Calculated properties

Calculations on a neutral Sn interstitial in SnSi4C5 (Cm) (30-atom cell) with PBEsol yield a calculated highest occupied to lowest unoccupied eigenvalue gap of 0.000 eV.
With BEEF-vdW, we obtain for a neutral Pt-site vacancy (v_Pt) (site 1 of 2) in Pt₂VMoSe₈ (P2) (24-atom cell, from the pure elements) (remark: doubtful: it includes the strain energy of another functional's geometry) an E_f of 1.57 eV.
With PBEsol, we obtain for BaMgS2O8 (R-3) an electron effective mass of 0.49 m₀.
Calculations on Be₂MgN₂ (P3̄m1) with r2SCAN+D3(BJ)-ATM yield a heat of formation of -1.26 eV per atom.
Calculations on a neutral Li interstitial in Ga3Al2N2P3 (I-4m2) (50-atom cell, from the pure elements) with HSE06 (remark: doubtful: it includes the strain energy of another functional's geometry) yield an E_f of -0.34 eV.
With HSEsol, we obtain for a neutral Mg-site vacancy (V_Mg) (site 7 of 7) in SnGaMg₁₄ (Amm2) (32-atom cell) an average DOS within approximately ±0.4 eV of the Fermi level of 0.332 states/eV per atom.
Calculations on Al substituting for Cr in Hf2CrN3 (P-3m1) (1 in 8) with PBEsol yield an average DOS within approximately ±0.4 eV of the Fermi level of 0.274 states/eV per atom, a spin polarisation of the electronic states near the Fermi level of -33.40 %, a cell spin magnetic moment of 12.3 Bohr magnetons and a largest local spin magnetic moment μ_spin of 1.823 Bohr magnetons.
With LDA, we obtain for CoRuY₂ (Fm3̄m) an average DOS within approximately ±0.2 eV of the Fermi level of 0.588 states/eV per atom and an avg. Fermi velocity vF of 5.207 10⁵ m/s.
With HISS, we obtain for the (100) surface of Ca2MgSe3 (Immm) (4.0 Å film) a VBM depth below vacuum of 5.70 eV.
With r2SCAN, we obtain for a Ni-for-As substitution (Ni_As) in luzonite (Cu₃AsS₄) (1 in 5) a substitution energy of -0.31 eV.
Calculations on a Cd-for-Co substitution (Cd_Co) in NiCoY₂B₂N₂ (P4̄m2) (1 in 4) with PBEsol yield a substitution energy of 2.72 eV.
With rMS-RPBEl, we obtain for a neutral Al-site vacancy (V_Al) (site 3 of 3) in Al₅N₄P (I4̄m2) (50-atom cell, from the pure elements) (remark: doubtful: it includes the strain energy of another functional's geometry) an E_f of 5.51 eV.
Calculations on a neutral Te-site vacancy (V_Te) (site 2 of 2) in Mo₄SSe₅Te₂ (P3m1) (36-atom cell, from the pure elements) with SCAN+rVV10 (remark: doubtful: it includes the strain energy of another functional's geometry) yield an E_f of 2.24 eV.
With vdW-DF2, we obtain for a neutral Ta-on-Ge antisite defect (Ta_Ge) (site 1 of 2) in Ti₃TaSi₂Ge₂ (Pmm2) (32-atom cell, from the pure elements) (remark: doubtful: it includes the strain energy of another functional's geometry) an E_f of 0.74 eV.
Calculations on the tribarium tungstate(010) surface (C2/m) (9.1 Å film) with HSE12 yield a calculated bandgap energy of 3.66 eV.
Calculations on the CoRuMgGe(110) surface (F4̄3m) (6.3 Å film) with PBEsol+SOC yield a net magnetic moment μ of 0.20 μ_B/atom.